Task: estimate the OFR2 result for LuCu4In in F-43m (+3.6% biaxial strain in the (001) plane).
Answer: electronic DOS in a window of about ±0.2 eV centered on the Fermi energy 0.118 states/eV per atom, total energy per atom referenced to zero strain 21.58 meV/atom and mean in-plane normal stress in the tension-positive convention 6.261 GPa

Task: estimate the GGA-PBEsol result for Cu4SSeTe2 in P3m1 (+3% biaxial strain in the (10-10) plane).
Answer: electronic DOS in a window of about ±0.2 eV centered on the Fermi energy 0.702 states/eV per atom, total energy per atom referenced to zero strain 6.598 meV/atom and mean in-plane normal stress in the tension-positive convention 1.666 GPa

Task: estimate the HSE06 result for Nb4CN2 in I-4m2.
Answer: electronic DOS in a window of about ±0.2 eV centered on the Fermi energy 0.361 states/eV per atom

Task: estimate the GGA-PBEsol result for Al4NSb3 in I-42m (+4.5% uniaxial strain along [110], other dimensions held).
Answer: electronic DOS in a window of about ±0.2 eV centered on the Fermi energy 0.114 states/eV per atom, total energy per atom referenced to zero strain 17.11 meV/atom and uniaxial stress (tension positive) 5.134 GPa

Task: estimate the rev-vdW-DF2 result for La2YTi in Pmmm (on the lattice of La2YSc).
Answer: electronic DOS in a window of about ±0.2 eV centered on the Fermi energy 1.543 states/eV per atom

Q: What does HISS give for Zr2AgAl in P4/mmm?
A: The electronic DOS in a window of about ±0.2 eV centered on the Fermi energy is 0.731 states/eV per atom and the average v_F is 3.921 10⁵ m/s.

Task: estimate the vdW-DF2 result for In3SbTe2 in Immm (at 0.5 GPa).
Answer: electronic DOS in a window of about ±0.2 eV centered on the Fermi energy 0.398 states/eV per atom

Task: estimate the GGA-PBEsol result for TiMoCu in P4/nmm.
Answer: electronic DOS in a window of about ±0.2 eV centered on the Fermi energy 0.523 states/eV per atom, arithmetic mean of the Voigt and Reuss shear moduli 85.81 GPa, VRH Young's modulus 223.4 GPa, C11 306.9 GPa, C12 145.6 GPa and C13 119.5 GPa

Task: estimate the r²SCAN result for PdCu2Sn2 in P-6m2.
Answer: electronic DOS in a window of about ±0.2 eV centered on the Fermi energy 0.264 states/eV per atom, direction-averaged Drude plasma frequency 5.874 eV, unscreened plasma energy in the basal plane 6.224 eV, Drude plasma energy ħω_p along the c axis 5.102 eV, directionally averaged resistivity–mean free path product 13.96 10⁻¹⁶ Ω m² and resistivity–mean free path product in the basal plane 12.82 10⁻¹⁶ Ω m²

Task: estimate the BEEF-vdW result for Fe2CoGe in P4/mmm (+1% biaxial strain in the (100) plane).
Answer: electronic DOS in a window of about ±0.2 eV centered on the Fermi energy 0.865 states/eV per atom, average v_F 2.079 10⁵ m/s, spin polarization near E_F -63.89 %, max. atomic spin moment m_s 2.418 Bohr magnetons, total energy per atom referenced to zero strain 0.571 meV/atom and mean in-plane normal stress in the tension-positive convention 0.760 GPa

Q: What does HISS give for HfZr2Au in P4/mmm?
A: The electronic DOS in a window of about ±0.2 eV centered on the Fermi energy is 0.492 states/eV per atom and the average v_F is 3.436 10⁵ m/s.

Task: estimate the TM result for HfTiMoAg in P4mm.
Answer: electronic DOS in a window of about ±0.2 eV centered on the Fermi energy 0.817 states/eV per atom and average v_F 3.700 10⁵ m/s

Q: What does MS0 give for InAl2GaN2Sb2 in Pm?
A: The electronic DOS in a window of about ±0.2 eV centered on the Fermi energy is 0.155 states/eV per atom.

Task: estimate the GGA-PBEsol result for LaNi2Ga2 in I4/mmm.
Answer: electronic DOS in a window of about ±0.2 eV centered on the Fermi energy 0.862 states/eV per atom

Q: What does r²SCAN give for MoCo2 in Cmcm (at 5 GPa)?
A: The electronic DOS in a window of about ±0.2 eV centered on the Fermi energy is 0.999 states/eV per atom.

Task: estimate the TM result for ZrAuSn2 in P4/mmm.
Answer: electronic DOS in a window of about ±0.2 eV centered on the Fermi energy 0.488 states/eV per atom and average v_F 5.541 10⁵ m/s